Simulation summary

Calculations on an O atom (bonded to 1 In and 2 Ga; 3.85 Å from the defect) at interstitial H (charge +1; as a hydroxyl; nearest metals In at 2.5 Å, In at 2.7 Å, Ga at 2.7 Å, Ga at 2.9 Å and In at 3.1 Å) in amorphous form of InGaZnO4 with LAK on r²SCAN geometries (remark: such values missed their lab check; a learned potential made the glass) yield a ¹⁷O quadrupolar coupling constant C_Q of 4.49 MHz.

Calculations on a pair of neutral Fe and Nb atoms in vacuum (lowest electronic state found, head-on collision, vs. center-of-mass energy) with scalar-relativistic PBE0 (remark: not checked against measurements) yield a minimum internuclear distance at a collision energy of 1 eV of 1.587 angstrom, a minimum internuclear distance at a collision energy of 3 eV of 1.504 angstrom, a minimum internuclear distance at a collision energy of 10 eV of 1.367 angstrom, a minimum internuclear distance at a collision energy of 30 eV of 1.202 angstrom, a minimum internuclear distance at a collision energy of 100 eV of 0.988 angstrom and a minimum internuclear distance at a collision energy of 300 eV of 0.793 angstrom.